DFT results

[DFT (r2SCAN)] Nb₄Mn₂Si₅ (space group Ibam, #72): magnetic moment per atom = 0.00 μ_B/atom
[r²SCAN+rVV10] HgMnSe₂ (space group R3̄m, #166): magnetic moment per atom = 0.75 μ_B/atom